Calculated properties

Q: What does DFT (r2SCAN) give for SnIrO4 (Cmmm, no. 65)?
A: The net magnetic moment μ is 0.00 μ_B/atom.

Q: What does DFT (r2SCAN) give for ThAsSe (P4/nmm)?
A: The net magnetic moment μ is 0.00 μ_B/atom.

Task: estimate the DFT (r2SCAN) result for spinel Y2MgS4.
Answer: net magnetic moment μ 0.00 μ_B/atom

Task: estimate the r²SCANh result for AgHg8Zn7O16 (P-1, no. 2).
Answer: net magnetic moment μ 0.00 μ_B/atom

Task: estimate the DFT (r2SCAN) result for Er3Cu4Si4 (Immm, no. 71) (remark: 4f moments left out).
Answer: net magnetic moment μ 0.00 μ_B/atom

Q: What does r²SCAN+rVV10 give for MgPdIn3 (P21/c)?
A: The net magnetic moment μ is 0.00 μ_B/atom.

Q: What does HSEsol give for Mg11Cd4BeTe16 (I-42m, no. 121)?
A: The net magnetic moment μ is 0.00 μ_B/atom.

Q: What does r²SCAN+D4 give for Bi7CdGe8Te20 (P3m1, no. 156)?
A: The net magnetic moment μ is 0.00 μ_B/atom.

Q: What does DFT (r2SCAN) give for Ba2Ta5O9 (P4/mmm, no. 123)?
A: The net magnetic moment μ is 0.00 μ_B/atom.

Task: estimate the r²SCAN+rVV10 result for YAg4Cd8 (I4/mmm, no. 139).
Answer: net magnetic moment μ 0.00 μ_B/atom

Q: What does DFT (r2SCAN) give for Be4Te3Se (P-4m2, no. 115)?
A: The net magnetic moment μ is 0.00 μ_B/atom.

Task: estimate the r²SCANh result for Ga24GeSi5O48 (P2/m).
Answer: net magnetic moment μ 0.00 μ_B/atom

Q: What does DFT (r2SCAN) give for CaYRh4 (F-43m, no. 216)?
A: The net magnetic moment μ is 0.00 μ_B/atom.

Task: estimate the r²SCAN+rVV10 result for Tl3AsO4 (P6_3, no. 173).
Answer: net magnetic moment μ 0.00 μ_B/atom

Q: What does DFT (r2SCAN) give for Zr2Zn3Al (R-3m, no. 166)?
A: The net magnetic moment μ is 0.00 μ_B/atom.

Task: estimate the DFT (r2SCAN) result for TmTi2Pd9 (P4/mmm, no. 123) (remark: 4f moments left out).
Answer: net magnetic moment μ 0.00 μ_B/atom

Task: estimate the DFT (r2SCAN) result for Ba2V2O7 (P-1, no. 2).
Answer: net magnetic moment μ 0.00 μ_B/atom

Task: estimate the r²SCAN+rVV10 result for In4SeS5 (Pmmn).
Answer: net magnetic moment μ 0.00 μ_B/atom

Q: What does DFT (r2SCAN) give for Sc5SiTe5 (Cm, no. 8)?
A: The net magnetic moment μ is 0.00 μ_B/atom.

Task: estimate the DFT (r2SCAN) result for Al4C2SeS (Pc, no. 7).
Answer: net magnetic moment μ 0.00 μ_B/atom

Task: estimate the DFT (r2SCAN) result for SrZn4O5 (P6_3mc, no. 186).
Answer: net magnetic moment μ 0.00 μ_B/atom

Q: What does HSE06+D3 give for CuBe2GaTe4 (I-42m, no. 121)?
A: The net magnetic moment μ is 0.00 μ_B/atom.

Q: What does r²SCAN+rVV10 give for Tl3NbS4 (I-43m, no. 217)?
A: The net magnetic moment μ is 0.00 μ_B/atom.

Task: estimate the r²SCANh result for Sc16W15N48S (R3).
Answer: net magnetic moment μ 0.00 μ_B/atom

Q: What does DFT (r2SCAN) give for Sc4CuGa3 (Amm2, no. 38)?
A: The net magnetic moment μ is 0.16 μ_B/atom.

Q: What does r²SCAN+U+rVV10 give for tetragonal TiSnO3 (P4mm)?
A: The net magnetic moment μ is 0.00 μ_B/atom.

Task: estimate the DFT (r2SCAN) result for ZrTe (P4/nmm).
Answer: net magnetic moment μ 0.00 μ_B/atom

Task: estimate the DFT (LDA) result for SrMgZr7O16 (P1, no. 1).
Answer: net magnetic moment μ 0.00 μ_B/atom

Q: What does DFT (r2SCAN) give for BaCa11(O2)6F12 (P1, no. 1)?
A: The net magnetic moment μ is 0.00 μ_B/atom.

Task: estimate the DFT (r2SCAN) result for Ho6NiBi2 (P-62m) (remark: 4f moments left out).
Answer: net magnetic moment μ 0.44 μ_B/atom

Q: What does revTPSS give for ScPd15Cu4 (P4/mmm)?
A: The net magnetic moment μ is 0.00 μ_B/atom.

Q: What does hybrid DFT (HSE06) give for HfMoN2 (Pnma, no. 62)?
A: The net magnetic moment μ is 0.00 μ_B/atom.